DFT results

Crystal & Symmetry & Case & Functional & Result \\
\hline
barium hexafluorostannate(001) & No. 225 & film 4.5 angstroms in thickness & HSE06 hybrid DFT & electron affinity 2.35 eV \\
Hf$_4$Zr$_3$CN$_6$ & Cm, No. 8 & O on the N site (site 6 of 6), 1 in 18 & r2SCAN meta-GGA & density of states within about 0.4 eV of the Fermi level 0.297 states/eV per atom \\
MgPd$_2$ & Pnma, No. 62 & (100) facet, 10.9 Å film & TM & work function 4.39 eV \\
YSc$_2$Pd$_4$In & R$\bar{3}$m, No. 166 & La on the Y site, 1 in 4 & PBEsol+SOC & density of states within about 0.4 eV of the Fermi level 0.597 states/eV per atom \\